Within DFT (PBE), V2Se5 [I4/mmm] is found to have a volume of 34.8 Å³/atom.
Within DFT (PBEsol), a sheet of TaMoTe4 (+2% biaxial strain in its plane) is found to have a work function of 5.08 eV.
Within SevenNet-l3i5+D3(BJ) (machine-learned potential), CsK3Cl4 [R-3m] (-0.8% uniaxial strain along [11-20]) is found to have an energy relative to the unstrained cell of 0.113 meV/atom and a uniaxial stress, positive in tension of -0.138 GPa.
Within rigid-ion Morse (force field), GeSi3O8 [C2/m] (-1% biaxial strain in the (010) plane) is found to have an energy relative to the unstrained cell of 2.336 meV/atom and a mean in-plane stress, positive in tension of -4.461 GPa.
TaW₃Mo₂ [Cm] ([010] axis strained uniaxially by -3%) was studied in DFT-LDA, where its calculated band gap equals 0.00 eV.
ZrNiSi₂ [Pmn2₁] (+0.5% isotropic strain within the (001) plane) was studied in DFT (PBEsol), where its lattice constant a equals 3.868 Å, its lattice constant b equals 5.673 Å, its lattice constant c equals 5.157 Å, its density equals 6.049 g/cm³, its mean distance to the nearest neighbour equals 2.449 Å and its shortest distance from Zr to its first shell of neighbours equals 2.686 Å.
SrAl₂HfO₆ [P4/mmm] (under 6 GPa pressure) was studied in GW (G0W0@PBEsol), where its calculated smallest direct gap equals 4.520 eV.
A two-dimensional crystal of ordered Hf₀.₅Zr₀.₅Se₂ (uniaxially strained by +3% along a shortest lattice vector) was studied in DFT-LDA (remark: doubtful: the gap is so narrow that the bands may be inverted), where its hole mass (harmonic mean over directions) equals 0.148 m_e.
Mg3FeRh8O16 [Cm] was studied in r2SCAN meta-GGA, where its largest spin moment on one atom equals 3.570 μB.
TaSi₃C₄ [P3m1] was studied in PET-MAD-S 1.6 (machine-learned potential), where its shear modulus (Hill average) equals 139.7 GPa, its Young's modulus (Hill average) equals 342.3 GPa, its elastic constant C11 equals 419.9 GPa, its elastic constant C12 equals 92.36 GPa, its elastic constant C13 equals 92.31 GPa and its elastic constant C33 equals 480.5 GPa.
Within DFT (PBEsol), LiCd [P-6m2] is found to have a density of states within about 0.2 eV of the Fermi level of 0.415 states/eV per atom and a mean Fermi velocity of 9.517 10⁵ m/s.
GeSiN2O [Cc] (+1.5% biaxial strain in the (001) plane) was studied in PBE0@PBE, where its calculated smallest direct gap equals 5.693 eV.
BaSrMnO4 [Pna21] was studied in PBE+U, where its magnetic moment equals 0.43 μB/atom.
Within rev-vdW-DF2, Mg₂AgZn [Fm3̄m] is found to have a density of states within about 0.2 eV of the Fermi level of 0.273 states/eV per atom, a mean Fermi velocity of 12.89 10⁵ m/s, a shear modulus (Hill average) of 22.98 GPa, a Young's modulus (Hill average) of 60.73 GPa, an elastic constant C11 of 66.28 GPa and an elastic constant C12 of 51.72 GPa.
CaSnF₄ [P4/nmm] was studied in PET-MAD-S 1.6+D3(BJ) (machine-learned potential), where its formation energy equals -3.28 eV/atom.
ordered Cd₀.₅Zn₀.₅Mn₂O₄ [F222] was studied in MACE-MPA-0 (machine-learned potential) (remark: doubtful), where its lowest optical phonon at the zone centre (negative if imaginary) equals 106.3 cm⁻¹.